Simulation summary

Compound	Symmetry	System	Method	Remark	Ionisation energy [eV]
orthorhombic magnesium tin oxide (MgSn2O3)	Pmmn, orthorhombic	free-standing 2D crystal, layer number N = 1	HSE06+D3	-	5.79
Sn3PtS8	R-3m	sheet, 2 layers	DFT-LDA	-	6.61
rhombohedral Zr3N4 (zirconium(IV) nitride)	R-3m, rhombohedral	(11-20) facet, d_slab = 8.5 Å	HSE06 hybrid DFT	-	3.74
orthorhombic perovskite cadmium metastannate	-	(100) facet, d_slab = 11.2 Å	MS0	-	6.48
orthorhombic yttrium scandium nitride (Y2ScN3)	Immm, orthorhombic	(010) facet, d_slab = 7.1 Å	HISS	-	4.04
trigonal PbI2 (lead(II) iodide)	P3m1, trigonal	free-standing 2D crystal, 2-layer-thick film	r2SCAN+rVV10	-	6.55
monoclinic lead cadmium sulfide (PbCd3S4)	Cm, monoclinic	(010) facet, d_slab = 6.3 Å	DFT-LDA	-	5.32
tetragonal Ba-Mg-Bi compound BaMg2Bi2	I4/mmm, tetragonal	(101) facet, d_slab = 13.2 Å	HSE06 hybrid DFT	-	4.59
MgCu2Se2	-	(11-20) film, about 8 Å thick (on the ordered crystal's own axes), with S for the outermost Se	DFT-LDA	-	5.03
monoclinic scandium tantalum sulfide (ScTaS4)	P2/m, monoclinic	free-standing 2D crystal, layer number N = 1	DFT-LDA	-	6.25
monoclinic InGaNAs	Cm, monoclinic	(010) facet, d_slab = 9.2 Å	rev-vdW-DF2	-	4.63
Bi2Sb2TeSe5	-	sheet	PBEsol+D3	-	5.48
GdNbO4	C2/c	(010) surface, 11.0 Å film	r2SCAN meta-GGA	-	7.31
monoclinic K3BP2	C2/c, monoclinic	(110) facet, d_slab = 6.2 Å	HISS	-	3.36
monoclinic CoCl3 (cobalt(III) chloride)	C2/m, monoclinic	free-standing 2D crystal, 3-layer-thick film	DFT-LDA	-	6.57
ThCr2Si2-type BaRu2As2	I4/mmm, tetragonal	(101) facet, d_slab = 3.9 Å	r2SCAN meta-GGA	-	4.31
monoclinic Tl2TiCl2Br4	C2/m, monoclinic	(110) facet, d_slab = 11.5 Å	r2SCAN meta-GGA	-	6.94
monoclinic ordered InP0.5Sb0.5	C2, monoclinic	(100) facet, d_slab = 4.4 Å	HSE06 hybrid DFT	-	5.47
monoclinic Cu2CdSiS3Se	Cm, monoclinic	(010) facet, d_slab = 3.9 Å	HSE06 hybrid DFT	-	6.30
orthorhombic BaS3 (barium trisulfide)	Aea2, orthorhombic	(100) facet, d_slab = 13.7 Å	r2SCAN+SOC	-	4.48
monoclinic lanthanum bismuth oxide (LaBiO4)	C2/c, monoclinic	(001) facet, d_slab = 6.2 Å	DFT (PBEsol)	-	5.52
YHSe2	-	neutral yttrium-site vacancy (V_Y) in a sheet, 32 atoms/cell	DFT-LDA	doubtful	5.27
orthorhombic ordered Sc0.6Ga0.2Al0.2N	Imm2, orthorhombic	(010) facet, d_slab = 8.8 Å	HSE06 hybrid DFT	-	4.54
tetragonal ordered PbSe0.8Te0.2	I4/mmm, tetragonal	(100) facet, d_slab = 8.7 Å	DFT-LDA	-	4.88
monoclinic BaAs2P	C2/m, monoclinic	(001) facet, d_slab = 13.5 Å	r2SCAN meta-GGA	-	3.89
Ga4BP5	R3m	(11-20) surface, 5.6 Å film	HISS	-	5.51
monoclinic Na5H4F	C2/m, monoclinic	(110) facet, d_slab = 9.5 Å	MS-B86bl	-	4.18
trigonal ordered ZnS0.25Se0.75	P3m1, trigonal	(11-20) facet, d_slab = 7.9 Å	PBEsol+D3(BJ)	-	6.07
Re2S3Se	P-1	sheet, 2 layers	N12-SX	-	6.02
tetragonal sodium cadmium titanium oxide (Na2CdTiO4)	I-4, tetragonal	(100) facet, d_slab = 12.7 Å	r2SCAN meta-GGA	-	6.09
monoclinic potassium silver gold sulfide (K2AgAuS2)	C2/m, monoclinic	(010) facet, d_slab = 9.5 Å	r2SCAN meta-GGA	-	4.61
tetragonal rubidium magnesium silver telluride (RbMgAgTe2)	I-4m2, tetragonal	(100) facet, d_slab = 13.4 Å	r2SCAN meta-GGA	-	4.53